First-principles data

With r2SCAN on r2SCAN+rVV10 geometries, we obtain for a surface Zn atom (bonded to 3 O, and to S of the adsorbate; 0.2 Å above the adsorbate-free surface's top heavy atom) beside reacted EtSH (split into C2H5S (on Zn) and H (on O)) on pristine wurtzite ZnO(10-10) (0.75 nm⁻² coverage) (remark: other products may be lower) a Bader atomic charge q(Zn) in the electronic ground state of 1.16 e and a final-state Bader charge of Zn, including the core-hole charge of 1.71 e.

Calculations on the band of the rock of CH3 bonded to N (mixed with the antisymmetric deformation of CH3 bonded to N; the highest in wavenumber of 4 such; 5 modes per cell) at the reacting site after the step Ta(NMe2)5 → Ta(NMe2)4* + NMe2* on pristine Ru(0001) slab (cell covering 1.0 square nanometres) with rev-vdW-DF2 (remark: such values missed their lab check in r2SCAN+rVV10; the product may have lower forms) yield an intensity-weighted band center in the harmonic approximation of 1214 1/cm.

Calculations on B on Al's site next to C on N's site in wurtzite AlN in P63mc (charge +2, spin 1/2, about Cs symmetry, nucleus: N with 1 C at 1.53 Å and 3 Al at 1.88 to 2.02 Å, 1.53 Å from the atom with the most spin) with DD-PBE0 on HSE06 geometries yield a ¹⁴N Fermi contact hyperfine constant of -0.13 MHz, an axial part b of the ¹⁴N hyperfine interaction (A∥ = a_iso + 2b) of 4.36 MHz, a ¹⁴N nuclear quadrupole coupling constant of 3.57 MHz and a local spin population from Voronoi analysis of 0.075 electrons.

With PW6B95-D3(BJ)//ωB97X-D3(BJ), we obtain for the gas-phase protolysis Ti(N(CH3)2)3Cp + HI → Ti(N(CH3)2)2CpI + HN(CH3)2 (remark: the same calculation in ωB97M-V missed its lab check on activation energies) a singlet TS enthalpy at 298 K with respect to the isolated reactants (step 2 of 2) of -106.2 kJ mol⁻¹.

Calculations on a Zn atom (bonded to 4 O at 1.94 to 2.06 Å) in amorphous In-Zn oxide (In:Zn = 2:1) (defect-free, quenched sample 8) with HSE06 on r2SCAN geometries (remark: such values missed their lab check; a learned potential made the glass; the sign means little, as η is near 1) yield a ⁶⁷Zn quadrupolar coupling constant C_Q of 17.0 MHz.

With RPBE//rev-vdW-DF2, we obtain for the reaction Co(CH2CHCH2)(CO)3* → Co(CH2CHCH2)(CO)2* + CO* on Si-terminated CoSi2(111) precovered with 5.4 CH3 per nm² (1.49 nm² cell) (remark: the surface itself rearranges; any barrier to entering the layer is left out; only an estimate, as no saddle converged) an E_a,app (from the gas-phase reactant) of 1.58 eV.

With r2SCAN meta-GGA, we obtain for an O atom (bonded to 1 In and 3 Zn; to 2 In and 2 Zn without the defect; 2.72 Å from the defect) at an O vacancy (charge +2; the missing O was bonded to 4 Zn; nearest metals Zn at 1.9 Å, Zn at 2.0 Å, Zn at 2.2 Å, Zn at 2.5 Å and Zn at 3.4 Å) in amorphous InGaZnO_x (In/Ga/Zn molar ratio 1/1/4) (remark: such values missed their lab check; a learned potential made the glass; includes a lasting rearrangement of the glass) a C_Q(¹⁷O) of 2.99 MHz and an asymmetry parameter η of the electric field gradient tensor of 0.76.

With rev-vdW-DF2, we obtain for Rh(cod)Cp adsorbed on Rh(111) precovered with 7.6 CO per nm² (1.57 nm² cell, cod: 1,5-cyclooctadiene) a nearest surface Rh distance from adsorbate C of 2.15 Å, a longest Rh–C bond in the adsorbed species of 2.42 Å and a longest C-C bond length in the adsorbate of 1.54 Å.

Calculations on an ordered monolayer of the phosphonic acid C11H25O4P (R-PO(OH)2 → RPO3H* + ½ H2, R = 11-hydroxyundecyl) on bare Ta(110) (3.72 molecules per nm², 2 per cell) with rev-vdW-DF2 (remark: this kind of calculation missed its lab check) yield a d_SAM (top uncoated-surface atom to top adsorbate atom, excl. H) of 13.0 Å.

Calculations on W(CO)6 adsorbed on the clean Cu(100) surface (0.99 intact molecules per nm²) with rev-vdW-DF2 (remark: the same calculation in r2SCAN+rVV10 missed its lab check; at best metastable, as a reacted form is lower in r2SCAN+rVV10) yield an E_slab+ads − E_slab − E_ads,free of -0.32 eV.

Calculations on an extra Fe atom in organosilicate glass (SiCOH) whose bridges are one-quarter CH2 (averaged over cells with only the lowest-energy site of each counted) with HSE06 on r2SCAN geometries (remark: not checked against measurements; the glass is a bond-switching model) yield a (+2/+1) defect level above the top of the valence band of 2.17 eV, a (+1/0) defect level above the top of the valence band of 3.09 eV and a (0/−1) defect level above the top of the valence band of 5.02 eV.

Calculations on the reaction Si3H8* → SiH3SiHSiH3* + H* on Sc/Si-terminated ScSi(010) (axes c < a < b) with harmonic transition-state theory on optB88-vdW//rev-vdW-DF2 (remark: the same calculation in rev-vdW-DF2 missed its lab check on barriers; it probably has a faster way to split) yield a log10 k_fwd (s⁻¹) at 200 °C of 10.5, a log10 k_fwd (s⁻¹) at 300 °C of 11.3, a log10 k_fwd (s⁻¹) at 400 °C of 11.9, a log10 of the backward rate constant in site⁻¹ s⁻¹ at 300 °C and unit coverages of 8.0 and a base-10 logarithm of the reactive sticking coefficient at 300 °C of 0.0.

With r2SCAN+rVV10, we obtain for the band of the skeletal bend at Y bonded to six O (mixed with the skeletal bend at Si bonded to three C and O; one mode per cell) at the reacting site after the step O-H* + SiMe3(NMe2) → O-SiMe3* + HNMe2 on hydroxylated cubic bixbyite Y2O3(111) at a bridging OH coverage of 3.1 per nm² (cell covering 1.9 square nanometres) (remark: such values missed their lab check in r2SCAN+rVV10; the product may have lower forms; less sure, as it couples to atoms that were held) a harmonic frequency ω of 321 1/cm and a harmonic band position after H → D exchange of 291 1/cm.

Calculations on a vacuum-separated Hf0.5Zr0.5O2 (111) slab containing 5 cation layers and constructed from the monoclinic structure (space group P21/c) (alternating Hf/Zr layers, 1 × (3 O → 2 N) substitution per face per 49 Å² cell) with r2SCAN+rVV10 (remark: not checked against measurements) yield a magnitude of the vacuum-level step across the film of 0.04 eV and an ionisation energy minus that of the adsorbate-free film (taken from the bulk valence band edge, mean of both sides) of -0.64 eV.

Calculations on amorphous indium gallium zinc oxide (In:Ga:Zn = 1:3:2 in atomic ratio) with interstitial oxygen (at a site where it rests at charge 0 as a peroxide ion, with O bonded to Ga at 1.94 Å, Ga at 2.12 Å, and O bonded to Zn at 2.02 Å, Ga at 2.16 Å, Zn at 2.19 Å, Fermi level at the conduction band minimum, against ½O2) with DD-PBE0 (remark: a learned potential made the glass; not checked against measurements, and a related check on crystals missed; a single hole may be bound too weakly; one site in one model; a lower form of another sort isn't counted) yield an energy of formation for charge state -1 of -0.92 eV.

Calculations on an O atom (bonded to 1 H at 0.96 Å, 2 Hf at 2.21 to 2.37 Å and 1 Zr at 2.29 Å; bonded to the added H; 4.5 Å into the orthorhombic Hf0.5Zr0.5O2 from the interface) at interstitial H (charge +1; 3.9 Å into the orthorhombic Hf0.5Zr0.5O2 from the interface) in a stack of o-phase Hf0.5Zr0.5O2(100) on an amorphous SiO2 layer with PBEsol ΔSCF on HSE06 geometries (remark: atoms' shifts narrowly missed their lab check; one small model of the interface; the alloy is an ordered stand-in) yield an O 1s core-level shift (CLS) referenced to the same atom in the defect-free cell of 2.37 eV, an O 1s core-level shift in the initial-state approximation, with respect to the same atom in the absence of the defect of 1.64 eV and a final-state term of ΔE_B(O 1s) relative to the same atom in the defect-free model of 0.73 eV.

Calculations on substitutional vanadium on the silicon site in the vicinity of the polar-face 4H-SiC/SiO2 interface (interface 2: SiO2 on C-face 4H-SiC(000-1), depth in SiC: 1.3 Å, nearest neighbors of site: 4 C) with HSE06 hybrid DFT (remark: one site in one model; this method missed its lab check) yield an A_iso(51V) of the atom with the highest spin population, q = 0 of -112.2 MHz.

Calculations on substitutional Ir on the Zr site in monoclinic ZrO2 in P21/c, #14 (charge +2, spin 3/2, about C1 symmetry, nucleus: Zr with 7 O at 2.03 to 2.42 Å, 3.4 Å from the atom with the most spin) with HSE06 hybrid DFT (remark: hardly checked against measurements for such a metal; the isotropic part is numerically unsure by about 3 MHz; the isotropic part lacks core polarization) yield an isotropic hyperfine parameter a for zirconium-91 of -4.47 MHz.

With ωB97X-D3(BJ), we obtain for gas-phase ligand exchange between InF3 and Al(N(CH3)2)3 to form In(N(CH3)2)F2 and Al(N(CH3)2)2F an internuclear separation of the reacting In–F bond in the first reactant of 1.92 Å, an In–F Mayer bond order in the first reactant (reacting bond) of 0.91, an atomic charge of In in the first reactant from Hirshfeld population analysis of 0.99 e, a second reactant's reacting Al–N bond length of 1.78 Å, a Mayer bond order (MBO) of the reactive Al–N bond in the second reactant of 1.11 and a charge on the aluminum centre in the second reactant by Hirshfeld partitioning of 0.58 e.

With r2SCAN-D4//ωB97X-D3(BJ), we obtain for the gas-phase ion-pair formation e⁻ + Ru(vtms)(CO)3 → Ru(vtms)(CO)2⁻ + CO⁺ + e⁻ (vtms: vinyltrimethylsilane) (remark: not checked against measurements) an E_th (thermochemical, 0 K) of 13.82 eV.

With r2SCAN molecular dynamics, we obtain for one impact of a neutral 50 eV Xe atom on clean Si(100) surface with the p(2×2) buckled-dimer reconstruction (incidence along the surface normal, impact parameter 1.79 Å with respect to first-layer Si and 0.84 Å with respect to Si at 1.4 Å depth, surface temperature 0 K, depth counted downward from the top host atom) (remark: one trajectory, not a mean) an instantaneous slab kinetic energy (t = 48.9 fs) of 7.28 eV, an instantaneous slab kinetic energy (t = 175 fs) of 10.50 eV, an instantaneous slab kinetic energy (t = 457 fs) of 11.66 eV, an instantaneous slab kinetic energy (t = 751 fs) of 5.97 eV and an instantaneous slab kinetic energy (t = 1045 fs) of 4.46 eV.

With harmonic transition-state theory on r2SCAN+rVV10//rev-vdW-DF2, we obtain for the reaction AlI3* → AlI2* + I* on Al-terminated γ-TiAl(110) precovered with 8.8 CH3 per nm² (1.37 nm² of surface per periodic cell) (remark: the same calculation in rev-vdW-DF2 missed its lab check on clean surfaces' barriers; the surface itself rearranges; an adsorbed state may be short-lived; it may split as it lands; the layer has a lower arrangement that the search missed; the barrier may be too high, as the path starts above the reactants' lowest state; the saddle has no imaginary mode on a rigid slab; the search may have missed a lower arrangement of the layer; may include a further rebuilding of the surface; the layer is metastable; the slab's lower magnetic state isn't used; may be too fast, as any rise to the separated fragments isn't counted) a log10 k_fwd (s⁻¹) at 200 °C of 5.9, a log10 k_fwd (s⁻¹) at 300 °C of 6.9 and a log10 k_fwd (s⁻¹) at 400 °C of 7.7.

Calculations on GaAlAs2 (space group P-4m2) in which C replaces 1.56% of the As atoms (3.4×10²⁰ cm⁻³) (ordered alloy supercell, periodic charge-neutral doping, pristine r2SCAN lattice constants, SOC not included) with LAK on r2SCAN geometries (remark: not checked against measurements) yield a doping-induced shift of the lowest level of the split conduction band edge of -0.052 eV, an unfolded spectral weight of the lowest component of the split conduction band minimum of 40 %, a dopant-induced shift of the second-lowest CBM sublevel of 0.026 eV, a CB-edge spectral weight in the 2nd-lowest split level of 50 %, a doping-induced shift of the third-lowest CBM sublevel of 0.130 eV and a spectral weight of the third-lowest level into which the conduction band edge splits of 8 %.

Calculations on an O vacancy defect neighboring substitutional W on the Hf site in monoclinic HfO2 in P21/c, #14 (at the O site with 4 Hf neighbors (average distance 2.20 Å), spin moment 2 μB in the +2 charge state and 1 μB in the +1 charge state, with the +2 charge state in a metastable structure) with HSE06 hybrid DFT (remark: the host also self-traps holes; such values missed their lab check) yield a FWHM at 0 K of the luminescence from hole capture by a centre of charge +1 of 0.48 eV.

Calculations on Ba/Nb co-doped tetragonal HfO2 (P42/nmc) with 6.25% Ba and 12.5% Nb on the cation sites (unstressed, disorder represented by a single Hf26Nb4Ba2O64 quasirandom cell) with HSE06 on r2SCAN+rVV10 geometries (remark: not checked against measurements; the tetragonal cell is distorted, and is tetragonal only on average) yield a computed VBM–CBM gap (counting any defect levels) of 4.39 eV.

Calculations on the etch step (*C)2(*CH)CH + HCl(g) → (*C)2CHCl + *CH2 (HCl breaking the C-C dimer bond) on mono-H-terminated diamond(100)-(2×1) with one H per dimer atom (computational cell spanning 1.01 nm² in the surface plane) with RPBE//r2SCAN+rVV10 (remark: not checked against measurements) yield a reactant adsorption energy (negative if bound) of 0.07 eV and a ΔE_rxn from isolated reactants to product of 2.22 eV.

With r2SCAN meta-GGA, we obtain for C on O's site near the interface of amorphous HfO2 on amorphous InGaZn4O7 (0.2 Å into the amorphous HfO2 from interface 1) (remark: one site in one model; a metastable level in HSE06; includes a wider rearrangement of the stack; an unsure charge correction; its depth differs with its charge; the same calculation in HSE06 missed its lab check) a thermodynamic charge-state transition energy (+5/+4) measured from the valence band top of amorphous InGaZn4O7 of 0.55 eV.

Calculations on AlN, layered hexagonal, buckling suppressed by constraint, cation-site dopants Ca (16.7%) and Hf (16.7%) (ε_xx = ε_yy = +1% referred to the wurtzite phase's (0001) plane, one SQS realization, Al32Ca8Hf8N48) with r2SCAN+rVV10 (remark: not checked against measurements) yield an a-axis lattice parameter of 3.331 Å and a unit-cell edge c of 4.589 Å.

With r2SCAN meta-GGA, we obtain for P trapped at a vacancy of Os in OsAl in Pm-3m (P next to 7 Os and 4 Al, one Al atom moved from its own site to a site of Os) a P vibrational energy ħω (lowest of three modes, frozen host lattice) of 32 meV, an energy quantum of the second-highest of the three localised phosphorus vibrations with the host held fixed of 32 meV and a highest vibrational mode energy ħω of P (host atoms fixed) of 39 meV.

With r2SCAN meta-GGA, we obtain for Li migration by the vacancy mechanism in NiSi2 in Fm-3m (on Si's site, paired with a vacancy of Si, rich limits set by the pure elements or spontaneous vacancies, ignoring other compounds) (remark: this method missed its lab check; may not be converged with the cell's size; an upper bound; diffusion in real samples may be far faster) a Ni-rich activation energy for diffusion via equilibrium vacancies of 1.68 eV and a Si-rich activation energy for diffusion via equilibrium vacancies of 1.85 eV.

With ωB97M-V//r2SCAN+rVV10, we obtain for the ligand transfer F* + SiCl2(CH3)2 → Cl* + SiFCl(CH3)2, which hands Cl to a top Hf atom (originally bonded to 6 F) on (100) facet of HfF4 (simulation cell with a 1.52 nm² cross-section parallel to the surface) (remark: not checked against measurements) an energy of the deepest well located, relative to the separated reactants of -1.41 eV and a ΔE_rxn from the most strongly bound state found to the separated products of 1.18 eV.

Calculations on a Zn atom (bonded to 5 O; to 4 O without the defect; 3.77 Å from the defect) at interstitial H (charge -1; as H on metal; nearest metals Ga at 1.5 Å, Ga at 2.6 Å, Zn at 2.9 Å, Zn at 3.0 Å and Ga at 3.1 Å) in amorphous Ga-Zn oxide (Ga:Zn = 1:2) with r2SCAN meta-GGA (remark: not checked against measurements; a learned potential made the glass; usually not the lowest form at this charge; includes a lasting rearrangement of the glass; without the cell's charged background, about 0.2 eV higher per unit of positive charge; with the core hole its sign may differ) yield a Zn 1s binding energy shift in the initial-state approximation, relative to the Zn mean in the pristine film of -0.25 eV and a Zn 1s BE shift (initial state only, same atom, defective minus pristine) of 0.19 eV.